Simulation summary

With rev-vdW-DF2, we obtain for the reaction Ru(CO)4* → Ru(CO)3* + CO* on Ru/Si-terminated CsCl-type RuSi(110) precovered with 5.1 Cl per nm² (0.97 nm² cell) (remark: the barrier may be too high, as the path starts above the reactants' lowest state; the saddle has no imaginary mode on a rigid slab; the layer rearranges into a higher form than its reference, and a lower one may exist) a r(Ru···C) of the scissile bond in the transition structure of 2.38 Å, a total net Bader charge of the adsorbed species in the TS geometry of -0.48 e and a zero-point energy correction to the forward activation energy of -0.01 eV.
With rev-vdW-DF2, we obtain for Ru(acac)3* -> Ru(acac)2* + acac* on Ru(0001), NH precoverage 5.7 per nm² (1.59 nm² cell, acac: acetylacetonate) (remark: the barrier may be far too high, as the path may not begin at the reactant's lowest pose; DFT didn't follow the whole path) a r(Ru···C) of the scissile bond in the transition structure of 2.49 Å, a ν_imag of the transition state (magnitude, slab frozen) of 184 cm^-1, a total net Bader charge of the adsorbed species in the TS geometry of -1.77 e and a zero-point energy correction to the forward activation energy of -0.04 eV.